Calculated properties

formula; space group; system; functional; result
RbTi6Cl7; P3; -; r2SCAN+rVV10; "density 3.34 g/cm³; energy above the convex hull of competing phases 48 meV atom⁻¹; cohesive energy per atom 4.35 eV per atom; density of states at the Fermi energy 0.18 per eV per atom"
Nb3Zn; P4/nmm; -; r2SCAN; mean atomic volume 17.2 Å^3/atom
Li6Ba2Mg2Ti6O19; R-3; -; r2SCAN+U; mean atomic volume 11.1 Å^3/atom
Co8Ge; I4/mmm; -; r2SCAN; "shear elastic modulus 85 GPa; modulus of elasticity 223 GPa"
AlSn2NbO6; R3; -; r2SCANh; heat of formation -2.37 eV per atom
Ir6BeGa4Al; P2_1; -; r2SCAN; bulk modulus 223 GPa
ilmenite magnesium metastannate; -; H_i; the study of a defect in DD-RSH-CAM (with r2SCAN+rVV10's lattice and size correction); "depth of the hydrogen interstitial donor level below the conduction band edge, from DD-RSH-CAM 0.52 eV; defect acceptor ionization energy EA − EV from DD-RSH-CAM 5.72 eV; deepest defect level from the nearest band edge (DD-RSH-CAM) 0.52 eV; DD-RSH-CAM defect formation energy of the +1 hydrogen interstitial at the valence band edge (relative to gaseous H2) -3.33 eV"
SrCaCo(PO4)2; P-1; V_O^{0}, O-rich; r2SCAN+U; defect formation enthalpy ΔHf 4.87 eV
Ca2ScGaO5; Pnma; -; HSE06; heat of formation -2.94 eV per atom
Nb3Se8Br4; P2/m; -; r2SCAN+rVV10, with faces that a learned potential relaxed and DFT didn't; formation energy of a 5 nm nanoparticle from MLIP-relaxed slabs (no DFT relaxation) -0.744 eV per atom
FeRuGa6; Cmmm; (110) surface, nonmagnetic calculation; r2SCAN; surface energy γ 1.59 J/m2
RbDyTe2; R-3m; -; HSE06; heat of formation -1.60 eV per atom
Y5TaWO12; P-1; V_W^{0}, W-rich; r2SCAN; defect formation enthalpy ΔHf 1.12 eV
Zr36Au17C17PS; Cm; -; r2SCAN; heat of formation -0.80 eV per atom
NaLiSiB3; R-3m; -; r2SCAN; "density 1.80 g/cm³; energy above the convex hull of competing phases 27 meV atom⁻¹; cohesive energy per atom 4.49 eV per atom"
WNiP2; P6_3/mmc; -; r2SCAN; calculated bandgap energy 0.00 eV